Calculated properties

Formula	Symmetry	Method	Volume-normalised absorption cross-section of a small spherical particle in water over 400–700 nm [μm²/μm³]	Volume-normalised absorption cross-section of a small spherical particle in water over 700–1350 nm [μm²/μm³]
SrMgGe	P4/nmm, tetragonal	r²SCAN	9.2	1.2
BaYAuSi3	Fmmm	r²SCAN	13	5.1
LaAuSb2	P4/nmm, tetragonal	r2SCAN+rVV10	12	5.6
PdPtAgAl	P4mm	r²SCAN	24	4.6
Y3ScP4	P2/c	r²SCAN	12	4.1
Ca2HfPt7As3	I-4m2	r²SCAN	15	4.8
Y4RuIr	C2/c	r²SCAN	14	5.8
FeNi3	P-6m2, hexagonal	r²SCAN	14	3.5
Sr2PdPtIn4	Amm2, orthorhombic	r²SCAN	19	6.1
CaYAl	P6_3/mmc, hexagonal	r²SCAN	22	4.8
LaPt2GaSi	P4/nmm, tetragonal	r²SCAN	23	6.7
Zr5RhSb3	P6_3/mcm, hexagonal	r²SCAN	13	5.0
LaIr3Ga2	P6/mmm, hexagonal	r²SCAN	20	4.1
Mg8Ag6In	R-3, rhombohedral	r²SCAN	19	3.7
NiPd2Pt2	R-3m, rhombohedral	r²SCAN	14	2.7
VCoRuAl	F-43m, cubic	r²SCAN	6.7	2.8
Zr2RhAu	Amm2, orthorhombic	r²SCAN	14	5.0
Zr3PtAl3Ge2	P-62m, hexagonal	r²SCAN	12	4.2
LaNi4In	Cmmm, orthorhombic	r²SCAN	20	4.6
YAu4Ga2Al	R-3m, rhombohedral	r²SCAN	15	3.7
Ba2Zn3InGa4	P-4m2, tetragonal	r²SCAN	14	7.1
Gd2AgHg	Fm-3m, cubic	r²SCAN	23	7.7
CaCuAgGe2	I-4m2	r²SCAN	16	11
Hf3Ni7As4	C2/m, monoclinic	r²SCAN	13	4.7
Fe2TaIn	Fm-3m, cubic	r²SCAN	12	4.6
Sc6MgPd5	Immm, orthorhombic	r²SCAN	28	7.6
La3YSc3Se8	R-3m	r2SCAN+rVV10	11	29
NbV2Sn	P4/mmm, tetragonal	r²SCAN	10	3.0
CsCl-type CaPd	Pm-3m, cubic	r²SCAN	39	3.6
Y4PS3	Pm-3m	r²SCAN	42	6.0
Zr2In5	P4/mbm, tetragonal	r²SCAN	13	4.5
Mg3Au2Ge	P4/mmm, tetragonal	r²SCAN	13	1.3